Calculated properties

Calculations on the reaction C2* → 2 C* on Ir(211) with RPBE//rev-vdW-DF2 (remark: not checked against measurements) yield a reaction energy (each species adsorbed separately) of 0.00 eV.
Calculations on the reaction Si-O + H2O → Si-OH + H-O of one molecule with one Si-O bond in SiO2 (amorphous) (mean over 3 typical bonds) with r²SCAN+rVV10 (remark: this method missed its lab check on reaction energies; a learned potential made the glass) yield a reaction energy (from the free gas and the empty glass, negative if favourable) of 0.45 eV.
With r²SCAN+rVV10, we obtain for the reaction [CHO2]* + Hf(NMe2)4 → NMe2* + [CHO2]Hf(NMe2)3* (Hf(NMe2)4 = tetrakis(dimethylamido)hafnium) at a full inhibitor layer of HCOOH (bound by HCOOH → CHO2* + ½ H2; 7.4 per nm²), less one molecule per cell, on W(110) (clean surface) (1.48 nm² cell) (remark: not checked against measurements) a reaction energy (from the separated reactants to the adsorbed products) of -0.45 eV.
Calculations on the reaction MoCl5 → MoCl4* + Cl* at a full inhibitor layer of aniline (bound by aniline → C6H6N* + ½ H2; 1.9 per nm²), less one molecule per cell, on Ru(0001) (clean surface) (1.57 nm² cell) with rev-vdW-DF2//r²SCAN+rVV10 (remark: not checked against measurements; its electronic state is in doubt; other bonds change too) yield a reaction energy (from the separated reactants to the adsorbed products) of -5.94 eV.
Calculations on the reaction Ti-O + HF → Ti-F + H-O of one molecule with one Ti-O bond in TiO2 (amorphous) (at one 1.92 Å bond picked as typical, with the attacked Ti bonded to 6 O, and the leaving O to 3 Ti at angles of 97° and 155° to the bond) with PBE0-D3(BJ) on r²SCAN+rVV10 geometries (remark: the same calculation in r2SCAN+rVV10 missed its lab check on reaction energies; a learned potential made the glass; the search is unsure in glasses with a metal; the molecule splits at another bond first; the attacked bond doesn't fully break) yield a reaction energy (from the free gas and the empty glass, negative if favourable) of -0.02 eV.
With r²SCAN+rVV10//rev-vdW-DF2, we obtain for the surface reaction CH3N(CH2)CHCHN(CH3)CH3* → CH3N(CH2)CHCHN(CH2)CH3* + H* on the Ni-terminated δ-Ni2Si(100) surface (axes b < a < c) (remark: not checked against measurements) a reaction energy (each species adsorbed separately) of 0.00 eV.
With RPBE//rev-vdW-DF2, we obtain for the surface reaction MoNF4(ads) → MoF4(ads) + N(ads) on the Mo/N termination of β-Mo2N(001) (remark: this method puts whole depositions too far uphill) a reaction energy (each species adsorbed separately) of -0.04 eV.
Calculations on the reaction CH3OH* → CH3* + OH* on N/Ti-terminated TiN(100) with rev-vdW-DF2 (remark: not checked against measurements) yield a reaction energy (each species adsorbed separately) of -0.74 eV.
With r²SCAN+rVV10//rev-vdW-DF2, we obtain for the elementary step Si(CH3)2(CHCH2)* + * → Si(CH3)(CHCH2)* + CH3* on Cu(111) (remark: not checked against measurements) a reaction energy (each species adsorbed separately) of 0.80 eV.
Calculations on the reaction of the adsorbed tetramethylethylenediamine complex Ni(tmeda)Cl2 with adsorbed Al(CH3)2 to yield the adsorbates Ni(tmeda)Cl and Al(CH3)2Cl on NiAl(110) terminated by aluminum and nickel (tmeda: tetramethylethylenediamine) with rev-vdW-DF2 (remark: this method puts whole depositions too far uphill) yield a reaction energy (each species adsorbed separately) of -1.15 eV.
Calculations on the surface step TiI4* + Al* ⟶ TiI3* + AlI* on Al3Ti(110) terminated by Al with optB88-vdW//rev-vdW-DF2 (remark: this method puts whole depositions too far uphill) yield a reaction energy (each species adsorbed separately) of -0.23 eV.
With optB88-vdW//rev-vdW-DF2, we obtain for Ni(CO)3* dissociation to Ni(CO)2* and CO* on the mixed Ni/Si termination of NiSi(010) (b < a < c setting) (remark: this method puts whole depositions too far uphill) a reaction energy (each species adsorbed separately) of -0.33 eV.